Relaxed structures from a DFT study of interstitial H in amorphous In-Hf oxide (In:Hf = 5:1)

They can include metastable forms and reference structures, such as a clean host or a free molecule. Learned potentials proposed many of the starting structures, and made any amorphous part.

A periodic cell (HHf10In50O95, charge -1), relaxed in r2SCAN:
156
Lattice="12.6214 0 0 0 12.6214 0 0 0 12.6214" pbc="T T T"
O 1.885 0.42 0.074
O 7.862 0.758 0.059
In 8.496 2.875 0.062
O 6.581 3.714 0.153
O 3.983 8.929 0.169
In 9.66 12.344 0.294
O 0.484 3.424 0.426
O 9.733 10.254 0.415
In 2.902 10.818 0.525
In 0.644 5.676 0.627
In 5.884 0.504 0.713
In 2.5 2.461 0.655
O 0.814 10.191 0.794
O 5.428 6.251 0.905
O 12.251 7.652 0.868
O 8.37 5.846 1.014
In 0.242 12.21 1.074
In 10.259 6.926 1.284
O 11.137 0.642 1.418
O 4.625 1.987 1.393
O 3.207 4.455 1.387
In 3.645 7.241 1.55
O 6.881 9.91 1.633
In 11.235 2.968 1.679
In 6.966 7.568 1.731
In 5.26 4.18 1.755
O 9.096 2.967 2.073
O 10.913 5.172 2.367
O 8.887 8.066 2.356
In 0.207 8.979 2.433
Hf 9.016 10.059 2.401
O 3.296 11.159 2.489
O 8.889 12.122 2.543
O 0.86 5.307 2.648
O 2.167 8.264 2.59
O 5.72 12.27 2.628
O 2.161 2.354 2.688
O 11.098 10.248 2.85
O 5.307 8.2 2.922
In 8.696 4.825 2.961
Hf 5.177 10.288 3.077
O 6.548 5.019 3.236
O 0.487 12.315 3.241
In 4.24 1.318 3.372
Hf 2.567 4.451 3.427
O 3.69 6.174 3.545
O 11.572 2.118 3.648
O 11.423 7.705 3.587
In 10.882 12.467 3.59
O 4.442 3.472 3.768
In 7.47 12.614 4.041
Hf 12.13 5.89 4.114
In 0.948 1.619 4.232
O 6.221 1.597 4.192
In 2.047 11.158 4.262
O 9.153 10.015 4.423
O 6.607 10.505 4.372
In 2.362 7.86 4.599
O 0.729 9.403 4.567
O 2.84 0.555 4.722
In 5.374 6.808 4.691
O 3.823 10.009 4.697
Hf 6.31 3.509 4.799
O 8.306 3.621 4.82
O 9.467 0.771 4.986
O 1.734 3.424 4.97
O 1.419 5.977 5.006
In 10.143 2.76 5.135
Hf 11.113 9.26 5.069
In 8.805 6.61 5.203
O 11.216 4.575 5.267
O 7.073 7.835 5.339
O 11.195 11.305 5.378
O 5.664 5.104 5.883
Hf 7.698 9.714 5.905
O 11.82 7.046 6.014
O 3.864 7.675 6.01
O 7.399 12.104 6.12
O 9.535 8.469 6.22
O 0.365 1.02 6.258
H 0.016 7.175 6.536
O 1.925 11.228 6.498
O 5.796 2.649 6.619
In 1.714 4.56 6.666
In 4.086 10.285 6.747
In 2.616 0.673 6.886
In 12.501 11.669 6.926
In 9.296 12.497 6.94
O 4.417 12.342 7.055
O 10.364 2.881 7.248
O 9.022 5.984 7.229
O 11.894 9.529 7.185
O 6.047 9.668 7.176
In 6.19 0.73 7.328
In 10.952 5.298 7.352
O 2.007 2.515 7.64
O 3.408 5.132 7.653
O 8.79 10.511 7.718
Hf 5.361 4.319 7.776
O 1.44 7.164 7.807
In 12.312 2.246 7.911
O 0.108 4.439 7.93
Hf 3.68 7.121 7.967
O 11.026 0.196 8.059
O 5.571 6.52 8.224
In 10.147 8.715 8.247
O 3.145 9.206 8.334
O 8.15 1.105 8.411
O 7.228 4.264 8.428
In 1.012 9.241 8.379
In 7.577 6.385 8.677
In 8.889 3.109 8.851
O 11.224 6.9 8.919
O 4.699 2.852 9.021
In 6.891 10.053 9.022
O 0.44 11.259 8.995
O 6.244 12.123 9.11
O 8.224 8.344 9.305
O 2.922 0.518 9.517
In 2.648 2.662 9.607
O 10.589 4.088 9.627
In 0.752 6.305 9.613
In 11.058 11.701 9.829
O 0.347 1.815 9.942
O 3.197 6.919 9.968
O 10.638 9.688 10.155
O 1.681 4.494 10.256
O 5.114 9.78 10.257
In 4.458 11.95 10.342
Hf 7.641 0.415 10.408
O 0.883 8.453 10.408
O 8.298 5.676 10.517
O 7.844 2.506 10.631
In 10.3 5.992 10.6
In 1.274 12.438 10.613
O 5.346 5.115 10.726
In 3.17 8.809 10.745
O 9.608 0.137 10.829
In 5.655 3.026 10.9
O 2.626 10.822 11.038
O 7.583 10.823 11.003
In 12.17 3.437 11.065
O 5.73 0.937 11.184
In 3.374 5.264 11.367
O 12.207 5.601 11.389
In 8.864 9.126 11.351
O 3.515 3.041 11.535
O 12.153 11.63 11.646
In 12.093 9.177 11.832
O 10.244 7.67 11.894
In 6.877 5.836 11.987
O 7.164 8.041 12.184
In 5.964 9.777 12.25
O 10.509 3.085 12.315
O 4.832 11.538 12.514
O 2.362 6.603 12.58

A periodic cell (HHf10In50O95, charge -1), relaxed in HSE06:
156
Lattice="12.6214 0 0 0 12.6214 0 0 0 12.6214" pbc="T T T"
O 1.86 0.416 0.091
O 7.841 0.746 0.08
In 8.48 2.848 0.068
O 6.593 3.724 0.145
O 3.976 8.894 0.112
In 9.628 12.315 0.343
O 0.461 3.423 0.415
O 9.554 10.259 0.491
In 2.901 10.764 0.502
In 0.623 5.666 0.634
In 5.855 0.497 0.709
In 2.486 2.468 0.653
O 0.817 10.159 0.776
O 5.431 6.264 0.939
O 12.229 7.642 0.875
O 8.361 5.894 1.034
In 0.237 12.17 1.071
In 10.228 6.982 1.309
O 11.149 0.616 1.397
O 4.625 1.991 1.392
O 3.219 4.442 1.43
In 3.636 7.229 1.537
O 6.806 9.906 1.565
In 11.223 2.922 1.669
In 5.259 4.17 1.739
In 6.946 7.598 1.718
O 9.107 2.977 2.057
O 10.889 5.202 2.358
O 8.85 8.096 2.395
In 0.188 8.993 2.431
Hf 8.869 10.09 2.521
O 3.304 10.986 2.465
O 0.837 5.264 2.65
O 2.121 8.176 2.571
O 8.92 12.163 2.575
O 5.685 12.297 2.64
O 2.154 2.354 2.675
O 11.084 10.278 2.779
In 8.706 4.823 2.954
O 5.304 8.211 2.953
Hf 5.229 10.317 3.08
O 6.579 4.917 3.186
O 0.542 12.29 3.22
In 4.265 1.352 3.375
Hf 2.565 4.423 3.435
O 11.57 2.087 3.635
O 3.684 6.165 3.579
O 11.46 7.716 3.611
In 10.927 12.384 3.591
O 4.439 3.466 3.796
In 7.523 0.064 4.052
Hf 12.095 5.858 4.092
O 6.966 10.485 4.117
In 0.943 1.591 4.194
O 6.242 1.615 4.178
In 2.115 11.13 4.261
O 9.316 10.006 4.505
In 2.287 7.735 4.566
O 0.812 9.374 4.555
O 2.858 0.554 4.678
In 5.338 6.874 4.729
Hf 6.336 3.528 4.782
O 8.335 3.575 4.807
O 4.068 10.27 4.76
O 9.526 0.715 5.033
O 1.761 3.357 4.976
O 1.38 5.895 5.009
In 10.161 2.723 5.143
Hf 11.168 9.227 5.121
In 8.771 6.601 5.226
O 11.204 4.549 5.266
O 7.067 7.873 5.336
O 11.368 11.26 5.338
O 5.731 5.148 5.852
Hf 7.752 9.725 5.882
O 11.824 7.024 6.022
O 3.804 7.769 5.97
O 7.356 12.122 6.099
O 0.371 1.035 6.267
O 9.532 8.442 6.264
H 0.016 7.132 6.55
O 1.945 11.26 6.469
O 5.799 2.665 6.617
In 1.699 4.484 6.665
In 2.596 0.721 6.801
In 4.095 10.36 6.81
In 12.526 11.681 6.948
In 9.256 12.521 6.984
O 6.074 9.734 7.146
O 8.999 5.956 7.245
O 11.896 9.514 7.218
O 4.369 12.415 7.171
In 6.177 0.748 7.332
O 10.353 2.856 7.26
In 10.932 5.294 7.336
O 3.411 5.156 7.537
O 2.006 2.501 7.67
Hf 5.36 4.342 7.743
O 8.798 10.535 7.694
O 1.427 7.171 7.819
In 12.293 2.237 7.925
O 0.079 4.421 7.902
Hf 3.644 7.128 7.927
O 11.017 0.159 8.069
O 5.551 6.529 8.193
In 10.138 8.717 8.272
O 3.127 9.222 8.316
O 8.141 1.123 8.414
O 7.207 4.28 8.45
In 1 9.235 8.4
In 7.555 6.401 8.688
In 8.868 3.129 8.851
O 11.21 6.887 8.921
O 4.671 2.94 9.04
In 6.902 10.079 9.001
O 0.45 11.26 9
O 6.25 12.152 9.117
O 8.214 8.363 9.293
O 2.92 0.559 9.645
In 2.641 2.667 9.63
O 10.555 4.093 9.641
In 0.714 6.291 9.593
In 11.056 11.696 9.85
O 0.309 1.832 9.946
O 3.237 6.95 9.934
O 1.71 4.532 10.193
O 10.628 9.689 10.172
O 5.108 9.821 10.218
Hf 7.639 0.423 10.427
O 0.875 8.422 10.397
In 4.463 11.98 10.351
O 8.29 5.723 10.525
O 7.842 2.506 10.633
In 10.29 6.003 10.605
In 1.272 12.425 10.64
In 3.2 8.83 10.691
O 5.352 5.142 10.773
O 9.595 0.1 10.864
In 5.646 3.053 10.903
O 2.62 10.806 11.033
O 7.565 10.813 10.972
In 12.115 3.42 11.075
O 5.728 0.965 11.192
In 3.367 5.29 11.315
O 12.196 5.577 11.38
In 8.852 9.145 11.383
O 3.497 3.08 11.551
O 12.163 11.586 11.64
In 12.116 9.137 11.821
O 10.241 7.686 11.901
In 6.885 5.847 12.01
O 7.147 8.044 12.17
In 5.944 9.772 12.205
O 10.487 3.047 12.321
O 4.817 11.537 12.498
O 2.356 6.545 12.587

A periodic cell (Hf10In50O95), relaxed in r2SCAN:
155
Lattice="12.6214 0 0 0 12.6214 0 0 0 12.6214" pbc="T T T"
O 7.842 0.654 0.049
O 2.334 6.581 0.015
O 1.882 0.37 0.065
O 6.661 3.678 0.15
O 3.969 8.873 0.148
In 9.601 12.171 0.323
O 0.486 3.351 0.414
In 2.901 10.756 0.503
In 2.517 2.399 0.642
O 9.544 10.125 0.593
In 5.868 0.468 0.713
In 0.626 5.635 0.673
O 0.818 10.107 0.83
O 8.412 5.927 1.006
O 5.409 6.241 0.973
O 12.226 7.586 1.017
In 0.276 12.133 1.096
O 11.148 0.545 1.246
O 3.258 4.42 1.339
O 4.615 1.944 1.383
In 10.228 7.04 1.372
In 11.288 2.72 1.54
In 3.614 7.254 1.6
O 6.82 9.874 1.594
In 5.308 4.137 1.701
In 6.944 7.524 1.827
O 9.137 2.742 1.965
O 10.735 5.244 2.541
In 0.2 8.968 2.534
O 3.326 11.077 2.453
In 8.693 4.612 2.637
O 8.855 8 2.636
Hf 8.747 10.039 2.606
O 8.978 12.098 2.581
O 2.169 2.385 2.686
O 0.85 5.173 2.673
O 2.152 8.241 2.684
O 5.747 12.308 2.721
O 5.27 8.209 2.974
O 11.082 10.182 2.969
O 6.703 5.079 3.136
Hf 5.194 10.318 3.093
O 0.528 12.344 3.232
In 4.341 1.388 3.404
Hf 2.634 4.415 3.381
O 11.518 1.943 3.486
O 3.642 6.164 3.615
In 10.934 12.444 3.595
O 4.616 3.539 3.676
O 6.499 1.82 3.925
In 7.572 0.105 4.022
O 11.671 7.684 3.976
O 6.956 10.358 4.102
Hf 12.073 5.653 4.178
In 2.134 11.24 4.247
In 0.911 1.833 4.276
O 0.809 9.552 4.627
O 9.264 10.127 4.587
O 2.902 0.618 4.673
Hf 6.45 3.637 4.72
In 2.164 7.813 4.697
O 8.542 4.117 4.779
In 5.274 6.923 4.756
O 4.073 10.278 4.764
O 9.455 0.938 5.01
O 2.286 3.364 5.05
In 10.313 2.878 5.097
O 12.234 3.8 5.102
Hf 11.107 9.36 5.088
O 1.218 6.031 5.158
O 7.17 7.718 5.243
O 11.173 11.441 5.48
O 10.635 5.742 5.615
In 8.706 6.416 5.653
O 5.766 5.182 5.827
Hf 7.737 9.672 5.892
O 3.778 7.799 6.019
O 7.397 12.065 6.028
O 0.384 1.039 6.211
O 9.56 8.37 6.237
O 5.926 2.664 6.491
O 2.007 11.311 6.495
In 1.58 4.476 6.614
In 2.666 0.767 6.802
In 4.061 10.336 6.833
In 12.593 11.677 6.934
In 9.362 12.456 6.851
O 11.88 9.436 7.136
O 6.058 9.645 7.113
O 4.445 12.418 7.095
O 10.341 2.984 7.23
In 6.253 0.723 7.309
O 3.36 5.105 7.52
In 10.862 5.182 7.644
O 8.894 5.952 7.64
O 1.933 2.488 7.69
Hf 5.297 4.287 7.668
O 8.786 10.478 7.671
In 12.295 2.202 7.902
O 1.427 7.121 7.873
Hf 3.572 7.069 7.96
O 11.054 0.215 8.057
O 0.114 4.428 8.063
O 5.482 6.459 8.195
In 10.095 8.667 8.28
O 8.171 1.057 8.364
In 0.941 9.15 8.399
O 3.095 9.19 8.359
O 7.072 4.198 8.559
In 8.814 3.097 8.818
O 4.652 2.846 8.947
In 7.371 6.34 8.958
O 11.222 6.898 8.982
In 6.876 10.011 8.999
O 0.42 11.19 8.979
O 6.254 12.07 9.087
O 8.159 8.319 9.375
O 2.914 0.499 9.572
In 2.635 2.625 9.632
O 10.519 4.095 9.635
In 0.761 6.239 9.65
In 11.053 11.679 9.819
O 0.298 1.754 9.956
O 3.193 6.85 9.986
O 10.583 9.673 10.146
O 5.107 9.746 10.234
O 1.67 4.433 10.345
In 4.459 11.935 10.344
Hf 7.637 0.326 10.396
O 0.875 8.397 10.44
O 7.841 2.425 10.589
In 1.263 12.379 10.612
O 8.302 5.599 10.652
In 10.287 5.989 10.691
In 3.16 8.769 10.711
In 5.68 3.023 10.81
O 5.35 5.117 10.798
O 9.605 0.074 10.859
In 12.206 3.431 11.031
O 2.626 10.778 11.032
O 7.567 10.792 11.003
O 5.738 0.923 11.157
O 12.203 5.584 11.425
In 8.846 9.11 11.399
O 3.563 3.002 11.531
In 3.37 5.225 11.453
O 12.163 11.475 11.635
O 10.291 7.704 11.944
In 12.119 9.152 11.851
In 6.862 5.816 12.078
O 7.163 7.997 12.241
In 5.939 9.714 12.227
O 10.509 3.205 12.271
O 4.839 11.499 12.516
In 8.531 2.729 12.568
